r2SCAN+rVV10 gives tetragonal As4CdIn2Sn(102) [No. 121] a surface energy of 0.70 J/m².
DFT-r2SCAN predicts that hexagonal LaPt5(11-20) [No. 191] has a surface energy of 1.74 J/m².
r2SCAN+U+rVV10 predicts that the (101) surface of Ti3VO8 [C222] has a surface energy of 0.94 J/m².
r2SCAN+rVV10 predicts that 2H-indium(II) selenide(0001) [No. 194] has a surface energy of 0.13 J/m².
DFT-r2SCAN gives the (11-21) surface of BaSnGe3O9 [P-6c2] (remark: perhaps lowered by a distortion) a surface energy of 1.32 J/m².
DFT-r2SCAN predicts that orthorhombic CoFeZr(211) [No. 74] has a surface energy of 2.26 J/m².
r2SCAN+rVV10 gives cubic Be3Te4Zn(310) [No. 215] (remark: perhaps lowered by a distortion) a surface energy of 0.75 J/m².
DFT-r2SCAN predicts that tetragonal In2NSr4(100) [No. 141] has a surface energy of 0.62 J/m².